DFT results

According to r2SCAN+rVV10, an unsupported ultrathin film of rutile-phase GeO2 (P42/mnm) consisting of 6 cation planes parallel to (101) (2 adsorbed HCl per face in a 2×1 cell (46 Å²)) (remark: not checked against measurements) has a surface stress along the cell's 8.81 Å edge (positive if tensile) of -0.47 N/m, a surface stress perpendicular to the cell's 8.81 Å edge (positive if tensile) of 1.50 N/m and a magnitude of the shear surface stress along the cell's 8.81 Å edge of 0.00 N/m.